| formula | symmetry | system | measured | method | remark | result |
|---|---|---|---|---|---|---|
| (100)-oriented Al5P4Sb surface | I-4, #82 | 8.8 Å film | - | PBEsol | - | surface energy 1.41 J/m² |
| Ag14GaSn | Amm2 | neutral Ag vacancy (site 6 of 7), 32-atom cell, from the pure elements | - | r2SCAN | - | defect formation energy 0.34 eV |
| RhPt2Ni2Al5 | P4/mmm, #123 | - | - | r2SCAN | - | energy of formation -0.89 eV per atom |
| MoRhPt | I4mm, #107 | neutral Rh on the Pt site, 27-atom cell, from the pure elements | - | MACE-MPA-0 (machine-learned potential) | - | defect formation energy 0.30 eV |
| LaCrP2O8 | P-3, #147 | Sn-for-P substitution, 1 in 6 | - | PBEsol+SOC | - | net spin moment of the cell 7.998 μB; largest spin moment on one atom 2.491 μB; largest orbital moment on one atom, in size 0.054 μB |
| hexagonal MoTe2 | - | - | band gap 1.0 eV (single crystal, resistivity versus temperature) | DD-r2SCANH | - | computed widest gap near the Fermi level 1.144 eV; computed gap between filled and empty levels 1.144 eV |
| CdZn4SeTe4 | Cm, #8 | Ag-for-Cd substitution, 1 in 5 | - | r2SCAN+D3(BJ) | doubtful: it includes the strain energy of another functional's geometry | substitution energy 1.56 eV |
| MgZn2O3 | P-3m1, #164 | neutral Mg vacancy, 24-atom cell | - | r2SCAN | - | mean outward shift of the defect site's first shell of neighbours 0.149 Å; largest shift of a host atom 0.151 Å |
| ZnCuAl4O8 | F-43m, #216 | - | - | PBEsol+DMFT | - | largest lasting moment of a d shell in the paramagnet 0.947 μB; largest instantaneous moment of a d shell 0.975 μB |
| Ba3As2P | P-62m | neutral O interstitial, 36-atom cell, from the pure elements | - | SevenNet-l3i5+D3(BJ) (machine-learned potential) | - | defect formation energy -2.86 eV |
| (100)-oriented RbMnSe2 surface | I-4m2, #119 | 5.9 Å film | - | r2SCAN | - | spin polarisation near the Fermi level 100 %; largest spin moment on one atom 4.271 μB |
| In2Al2PAs3 | P-4m2, #115 | - | - | r2SCAN | - | mean electron mass 0.10 electron masses |
| Sr4Ni4Sn2Si5Ge | Cm, #8 | - | - | SevenNet-0 (machine-learned potential) | - | transverse speed of sound in a polycrystal 1.878 km/s; elastic Debye temperature 231.5 K |
| Au3Ga2Al | Pmmn | (001) surface, 5.2 Å film | - | N12 | doubtful | work function 4.18 eV |
| KC | I41/acd | - | - | HSE06 | - | computed widest gap near the Fermi level 4.518 eV; computed gap between filled and empty levels 4.518 eV |
| Ca4Hf4O11 | Pm, #6 | Nb-for-Hf substitution (6-fold site), 1 in 8 | - | r2SCAN | - | net spin moment of the cell 1 μB; largest spin moment on one atom 0.516 μB |
| TiTaSi | P31m, #157 | - | - | LDA | - | density of states within about 0.4 eV of the Fermi level 0.788 states/eV per atom |
| In5P3As2 | C2/m, #12 | Sn-for-P substitution (site 2 of 2), 1 in 9 | - | HSE06 | - | substitution energy 0.63 eV |
| Nb3CoC4 | Pm-3m | - | - | r2SCAN | - | longitudinal speed of sound in a polycrystal 8.489 km/s; transverse speed of sound in a polycrystal 4.943 km/s; elastic Debye temperature 739.0 K |
| CaIn2SnBi2 | Pmc21 | (110) surface, 8.5 Å film | - | PBEsol | - | work function 3.58 eV |
| (001)-oriented Ta4NbC4 surface | I4/m, #87 | 8.9 Å film | - | LDA | - | work function 3.77 eV |
| ScGaO3 | R-3, #148 | - | - | r2SCAN | - | energy of formation -2.88 eV per atom |
| LaTe2S | - | two-dimensional crystal | - | r2SCAN+SOC | doubtful | work function 4.88 eV |
| Rb2PdN2O4Cl2 | Cmce, #64 | - | - | HISS | - | computed band gap 4.40 eV |
| BaCu2Te2 | Pnma | (010) surface, 4.4 Å film | - | r2SCAN | - | surface energy 0.40 J/m² |
| CsPbTlBr6 | P312, #149 | - | - | HSE06 | - | volume 44.5 Å³ per atom |
| Ba2Sr2Cu | P4/mmm, #123 | neutral Sr on the Ba site (14-fold site), 30-atom cell, from the pure elements | - | PBEsol | - | defect formation energy -0.03 eV |
| La2Zn3InAl4 | P-4m2, #115 | neutral Al on the La site, 30-atom cell | - | r2SCAN | - | density of states within about 0.4 eV of the Fermi level 0.282 states/eV per atom |
| Sc7Co2Se2 | Imm2, #44 | vanadium-for-Sc substitution (next to 3 Se), 1 in 21 | - | PBEsol | - | substitution energy 1.76 eV |
| RhZnSb | F-43m, #216 | Si-for-Sb substitution, 1 in 8 | - | rev-vdW-DF2 | doubtful: it includes the strain energy of another functional's geometry | substitution energy 0.09 eV |
| Zr2TiSiO8 | Cmm2, #35 | neutral Zr vacancy (site 2 of 2), 48-atom cell, from the pure elements | - | PBEsol | - | defect formation energy 14.51 eV |
| RuNiAl2 | P4/mmm | - | - | r2SCAN | - | volume 12.5 Å³ per atom |